Calculated properties

Within r²SCAN, HfNbCN (space group #11) is found to have a volume of 11.5 Å³/atom.
Al2SeS (space group #187) was studied in PET-MAD-S 1.6+D3(BJ) (machine-learned potential), where its volume equals 23.2 Å³/atom.